| Formula | Space group | Case | Method | Remark | Result |
|---|---|---|---|---|---|
| ScSnSbTe4 | R3m | +2% uniaxial strain along [0001] | optB88-vdW | - | cell volume per atom 33 A^3/atom |
| HfZr5C3N3 | P3m1, no. 156 | - | MACE-MPA-0 (machine-learned potential) | - | cell volume per atom 13 A^3/atom |
| half-Heusler VNiSb | - | at a pressure of 2.5 GPa | CHGNet 0.3.0 (machine-learned potential) | without LO-TO splitting | top zone-centre optical mode 136 1/cm |
| Ge2RuNbO6 | R3, no. 146 | - | HSE06 hybrid DFT | doubtful: it includes the strain energy of another functional's geometry | formation energy -1.6 eV/atom |
| molybdenum indium gallium oxide Mo2InGaO8 | Imm2, no. 44 | - | HSE12 | doubtful | computed band gap Eg 1.3 eV |
| potassium indium hydride K2InH5 | P4/mmm, no. 123 | - | DFT-LDA | - | min. optical phonon freq. at Γ (imag. as negative) 70.80 1/cm |
| HfPtS2Se2 | P-3m1 | - | HSE06+D3(BJ) | - | computed Eg^dir 1.504 eV |
| CuPtAl2 intermetallic | Cmmm, no. 65 | - | HSE06 hybrid DFT | doubtful | Fermi-surface average of vF 12.50 10⁵ m/s |